Simulation summary

| compound | symmetry | case | theory | remark | result |
|---|---|---|---|---|---|
| clean GaN(10-10), with one Si atom in the nearest like top site that isn't bonded to the site | - | reaction Ga(CH3)3(g) → Ga(CH3)2* + CH3* (dissociative adsorption; Ga(CH3)2 goes to the N atom and CH3 to the Ga atom) at two bonded surface atoms (bare Ga and bare N), 1.32 nm² cell | r2SCAN+rVV10 | not checked against measurements | reaction energy ΔE, separated reactants → product -2.61 eV |
| zinc-blende CdTe | F-43m | Ge on Cd's site | r2SCAN+rVV10 with HSE06 band edges | a further charge may be stable | highest stable charge state 2 e; lowest stable charge state 0.00 e |
| β-Si₃N₄(101̄0) (bare, then 2 N exchanged for 3 O, 0.8/nm²) | - | recoil ejection of Si from the surface, kick along the outward normal to the Si atom, which has 3 Si-N and 1 Si-O bonds to the surface and lies 2.20 Å below the highest atom, 1.32 nm² cell at 0 K | r2SCAN meta-GGA | not checked against measurements | rigid dissociation energy for loss of neutral Si (no atoms relaxed) 16.85 eV |
| α-cristobalite SiO₂(101) slab bearing 4.9 single silanols (≡Si-OH) per square nanometer of surface | - | band of the B-O stretch of O bonded to B and Si (one mode per cell) at the reacting site after the step O-H* + BCl3 → O-BCl2* + HCl, 1.6 nm² cell | rev-vdW-DF2 | not checked against measurements; the product may have lower forms | per-cell infrared absorption intensity for light polarized normal to the surface 380 km/mol |
| gaseous AlH(SiH3) | - | name: hydrido(silyl)aluminium | binary-encounter-Bethe (BEB) theory on G0W0 levels//ωB97X-D3(BJ) | not checked against measurements | electron energy at the peak of the ionisation cross section 51 eV |
| 4H-SiC | P63mc | As on Si's site next to Cl on C's site, 4H polytype, charge -1, spin 1/2, on the hexagonal site of C and the hexagonal site of Si, about C1 symmetry, nucleus: C with 4 Si at 1.84 to 1.89 Å, 1.84 Å from the atom with the most spin | HSE06 hybrid DFT | - | principal ¹³C hyperfine coupling constant of smallest magnitude 25.4 MHz; A(¹³C) principal value (second largest in magnitude) 25.7 MHz; principal ¹³C hyperfine coupling constant of largest magnitude 32.8 MHz; core contribution to A_iso(¹³C) -0.99 MHz |
| amorphous Ga-Zn mixed oxide with a molar Ga-to-Zn ratio of 1:1 | - | O atom (neighbours Ga at 1.84 Å (which has 4 O), Ga at 1.86 Å (4 O), Zn at 1.95 Å (4 O)), defect-free, quenched sample 6 | r2SCAN meta-GGA | not checked against measurements; a learned potential made the glass | initial-state contribution to the O 1s binding energy shift from the average over O atoms in the defect-free film 0.31 eV |
| amorphous Ga-Zn oxide (Ga:Zn = 5:1) | - | Ga atom (bonded to 4 O; 3.37 Å from the defect) at an O vacancy (charge +2; the missing O was bonded to 3 Ga; nearest metals Ga at 2.0 Å, Ga at 2.1 Å, Ga at 2.7 Å, Ga at 2.7 Å and Zn at 3.2 Å) | HSE06 on r2SCAN geometries | such values missed their lab check; a learned potential made the glass | ⁷¹Ga quadrupole coupling constant (C_Q) 17.5 MHz |
| monoclinic HfO2 | P21/c | vacancy of O next to interstitial H, on the O site with 4 Hf neighbours at a mean 2.20 Å, net spin 1 μB at charge 0 and 0 μB at charge -1, in a metastable form at charge 0 | r2SCAN meta-GGA | one charge is never the lowest (negative U); one vibration describes it poorly; from an extrapolated curve; such values missed their lab check | Huang–Rhys factor on the q = -1 potential energy surface, starting from the q = 0 structure 20 |
| amorphous In-Zn mixed oxide with a molar In-to-Zn ratio of 1:3 | - | Zn atom (bonded to 4 O and 1 H; to 4 O without the defect; 1.81 Å from the defect) at an O vacancy holding two H (charge 0; as two H on metals; the missing O was bonded to 1 In and 3 Zn; nearest metals In at 2.0 Å, Zn at 2.1 Å, Zn at 2.1 Å, Zn at 2.3 Å and In at 3.3 Å) | r2SCAN meta-GGA | not checked against measurements; a learned potential made the glass; with the core hole its sign may differ | initial-state contribution to the Zn 1s binding energy shift from the average over Zn atoms in the defect-free film 0.37 eV; initial-state Zn 1s core-level binding energy shift relative to the same atom in the defect-free structure -0.37 eV |
| reaction Pt(CH3)3(Cp)* → Pt(cyclo[CCHCHCHCH])(CH3)3* + H* on Si-terminated PtSi(011) (axes b < a < c) precovered with 5.7 Cl per nm² | - | 1.58 nm² cell | harmonic transition-state theory on optB88-vdW//rev-vdW-DF2 | the same calculation in rev-vdW-DF2 missed its lab check on clean surfaces' barriers; the surface itself rearranges; the layer rearranges into a higher form than its reference, and a lower one may exist; may be too fast, as any rise to the separated fragments isn't counted | log10 k_fwd (s⁻¹) at 200 °C -0.7; log10 k_fwd (s⁻¹) at 300 °C 1.5; log10 k_fwd (s⁻¹) at 400 °C 3.0; log10(reaction probability per collision from the gas) at 300 °C, site blocking by the layer ignored -11.4 |
| AgCl(100) surface | - | reaction Ag* + Cl* + C2H6(g) → Ag vacancy + Ag(C2H5)(g) + HCl(g) at a top Ag atom (originally bonded to 4 Cl), 1.81 nm² cell | rev-vdW-DF2//r2SCAN+rVV10 | r2SCAN+rVV10 missed its lab check on which materials etch; the whole slab distorted, so it may not be the real surface | net reaction energy per atom removed 3.68 eV |
| a bilayer of GaSe-type Ga2SSe (S-Ga-Ga-Se from the bottom) on ZrS2 midway between AbC AccA and AbC BaaB stacking | - | sites lettered from the bottom, anions in capitals, strained to a common lattice | r2SCAN+rVV10 | not checked against measurements | energy relative to AbC AccA stacking 18.46 meV per unit cell; interlayer distance between facing atomic planes 3.208 Å; potential step (top vacuum minus bottom vacuum) 252.9 mV |
| charge-compensated Mg-doped tetragonal Hf₀.₅Zr₀.₅O₂ (P42/nmc) with Mg on 6.25% of cation sites and vacancies on 3.12% of O sites | - | clamped to the polar phase's (111) plane at -2% biaxial strain, in its own lowest orientation, one quasi-random Hf15Zr15Mg2O62 cell | r2SCAN+rVV10 | the tetragonal cell is distorted, and is tetragonal only on average | ECN(Mg) 5.0; average first-shell bond length of Mg 2.075 Å; ECN(Hf) 6.5; average first-shell bond length of Hf 2.123 Å; ECN(Zr) 6.7; average first-shell bond length of Zr 2.149 Å |
| coherent periodic TiO₂/SnO₂ multilayer in the anatase structure with (100)-oriented layers | - | 2 and 1 cation planes in turn, stress-free, space group Imma | HSE06 on r2SCAN+rVV10 geometries | not checked against measurements | calculated electronic band gap 4.11 eV |
| amorphous In-Zn mixed oxide with a molar In-to-Zn ratio of 5:1 | - | In atom (bonded to 5 O; 2.63 Å from the defect) at two interstitial H from a split H2 (charge 0; as one H on metal and a hydroxyl; the metals nearest to either H are In at 1.8 Å, Zn at 2.3 Å, In at 2.6 Å, In at 2.8 Å and In at 3.2 Å) | r2SCAN meta-GGA | not checked against measurements; a learned potential made the glass; with the core hole its sign may differ | initial-state contribution to the In 1s binding energy shift from the average over In atoms in the defect-free film 0.01 eV; initial-state In 1s core-level binding energy shift relative to the same atom in the defect-free structure 0.36 eV |
| HfSiO₄ layer on the (001) surface of silicon | - | O atom (bonded to 2 Si at 1.67 to 1.68 Å with an angle of 139°; 1.7 Å from the defect's centre; at the interface) at a Si dangling bond (backed by two Si and one O) (charge 0; spin moment 1 μB; 0.7 Å into the Si from the interface) in a stack | HSE06 ΔSCF | atoms' shifts narrowly missed their lab check; one small model of the interface; the mean of any spin-split line | ΔE_B(O 1s) referenced to the average line position inside the a-HfSiO₄ layer without the defect -0.16 eV |
| h-BN | - | vacancy–Mg complex (VN–MgB), at the measured lattice, charge +1, spin 1/2, about Cs symmetry, nucleus: N with 2 B at 1.42 Å and 1 Mg at 1.98 Å, with the most spin, mean of 2 alike | HSE06 hybrid DFT | - | p-orbital spin population in the atom's PAW sphere 0.292 electrons |
| amorphous In-Ga-Zn-O (In:Ga:Zn = 5:1:6) | - | In atom (bonded to 6 O; 3.73 Å from the defect) at an O vacancy (charge +2; the missing O was bonded to 3 In; nearest metals In at 2.1 Å, In at 2.3 Å, In at 2.4 Å, In at 3.0 Å and In at 3.2 Å) | HSE06 on r2SCAN geometries | such values missed their lab check, which had only other elements; a learned potential made the glass | ¹¹⁵In quadrupolar coupling constant C_Q -335 MHz |
| HNMe2 adsorbed on TiN(111), with a full layer of F in the places of the next N | - | coverage 1.08 per nm², intact | vdW-DF2 | not checked against measurements; an idealized termination | adsorption energy, negative when adsorption is favourable -0.33 eV |
| aqueous half-reaction [WO3F(OH)]²⁻ + H2O + e⁻ ⇌ [WO2F(OH)3]³⁻ | - | - | ωB97M-V/SMD//B3LYP-D4 with 12 explicit outer waters | the method's mean absolute error on like measurements is 0.19 V | standard electrode potential relative to the standard hydrogen electrode (SHE) -1.54 V |
| the reaction WCl5* → WCl4* + Cl* on Si-terminated tetragonal WSi2(112) precovered with 18.5 W per nm² | - | 1.24 nm² cell | harmonic transition-state theory on rev-vdW-DF2 | this method missed its lab check on clean surfaces' barriers; an adsorbed state may be short-lived; it may split as it lands; the layer is metastable; the saddle is mainly another motion than the bond's breaking; may be too fast, as any rise to the separated fragments isn't counted; further bonds break past the saddle | log10 k_fwd (s⁻¹) at 200 °C 11.6; log10 k_fwd (s⁻¹) at 300 °C 11.8; log10 k_fwd (s⁻¹) at 400 °C 12.0 |
| bare Ni(111) surface | - | ordered monolayer of the carboxylic acid C12H24O3 (R-COOH → RCOO* + ½ H2, R = 11-hydroxyundecyl), 3.85 molecules per nm², 1 per cell | rev-vdW-DF2 | this kind of calculation missed its lab check; such changes were mostly too negative | change in work function after coating (Δφ) -0.82 eV |
| amorphous In-Ga-Zn-O (In:Ga:Zn = 1:2:1) | - | O atom (bonded to 1 Ga and 3 Zn; 3.49 Å from the defect) at an O vacancy (charge +2; the missing O was bonded to 2 Ga and 2 Zn; nearest metals Ga at 2.1 Å, Zn at 2.2 Å, Zn at 2.5 Å, Ga at 2.6 Å and Ga at 3.4 Å) | HSE06 on r2SCAN geometries | such values missed their lab check; a learned potential made the glass; the sign means little, as η is near 1 | ¹⁷O C_Q 1.92 MHz |
| MoCl₅ adsorbed on Mo(321) with a precoverage of 7.2 CO nm⁻² | - | 1.11 nm² cell | rev-vdW-DF2 | this method missed its lab check on clean surfaces; the layer rearranges into a higher form than its reference, and a lower one may exist; it may split as it lands; an adsorbed state may be short-lived | ΔΔE_ads vs. clean surface (positive = weaker binding) 2.60 eV |
| diamond-cubic Ge | Fd3̄m | Bi–As complex (BiGe–AsGe), at the measured lattice, charge 0, atom: As with 3 Ge at 2.44 Å, part of the defect | PBEsol ΔSCF on r2SCAN geometries | such values missed their lab check; one k-point can split like atoms by about 0.3 eV; less sure, as charge may have moved towards the hole | As 3d binding energy minus that of arsenic substituting for germanium in charge state +1 -1.01 eV |
| β-Ga2O3 | C2/m | Ti on Ga's site next to a vacancy of Ga, charge +1, spin 1/2, on the Ga site with 4 O at a mean 1.84 Å and the Ga site with 4 O at a mean 1.84 Å, about C2 symmetry, nucleus: O with 4 Ga at 1.88 to 2.10 Å, 2.79 Å from the atom with the most spin, mean of 2 alike | r2SCAN on HSE06 geometries | the ground state is unsure; may be spin-contaminated; in a test radical the isotropic part was over 25% off the all-electron value | a_iso(¹⁷O) -3.96 MHz; anisotropic ¹⁷O hyperfine coupling constant b (A∥ = a + 2b) -5.19 MHz |
| wurtzite GaN | P63mc | B on Ga's site next to interstitial Ga, charge 0, Cs symmetry, local vibrational mode: the highest of 4, mainly a stretch of N-B | r2SCAN meta-GGA | - | ¹¹B→¹⁰B isotope shift of the harmonic frequency for the defect's B atom 44.6 1/cm; isotopic shift in harmonic frequency on replacing ¹⁴N with ¹⁵N at a site 1.32 Å from the defect's B -21.8 1/cm |
| V_Si on the Mo–Si-terminated C11b MoSi₂(103) surface | - | ideal cut | PBEsol + transition-state theory with r2SCAN vibrations | the same calculation in r2SCAN missed its lab check on pure metals' adatoms; this ideal face wouldn't be stable in equilibrium; may not be converged with the cell's size | log10 of the surface diffusion coefficient for mass transport times layer thickness, δD_s in cm³/s, at 100 °C along [010] for the stoichiometric crystal -44.1; log10 of the surface diffusion coefficient for mass transport times layer thickness, δD_s in cm³/s, at 300 °C along [010] for the stoichiometric crystal -32.3; log10 of the surface diffusion coefficient for mass transport times layer thickness, δD_s in cm³/s, at 400 °C along [010] for the stoichiometric crystal -29.0 |
| Ag at the Σ5 symmetric tilt grain boundary with [001] tilt axis and (310) GB plane in bcc W | - | substituting on the most compressed W site, one solute atom per 0.79 nm² | r2SCAN meta-GGA | this method missed its lab check | energy change on moving the solute from a substitutional site in bulk W to the segregation site -0.01 eV |
| diffusion of the interstitial H along the coincidence interface of C54 TiSi2(001) with Si-terminated 3C-SiC(111) | - | matched at 3:7 surface cells, rotated by 10.7°, SiC strained by 1.6% and 1%, with a the shortest axis and c the longest | GGA-PBEsol | the same calculation in r2SCAN missed its lab check; an idealized interface | energy barrier to migration along [110] 0.82 eV; migration energy barrier for the in-plane direction perpendicular to [110] 0.82 eV; lowest activation energy for migration along the boundary minus that in the bulk 0.38 eV; migration barrier in the easiest direction minus the bulk's, plus the segregation energy 0.08 eV |
| an O vacancy with added 2 F near the interface of SiO2 on the polar faces of 4H-SiC (model 3) | - | 0.8 Å into the amorphous SiO2 from interface 1, the Si face, (0001), of 4H-SiC against SiO2 | HSE06 hybrid DFT | one site in one model; shallow levels aren't counted | stable charge state across the 4H-SiC band gap 0.00 e |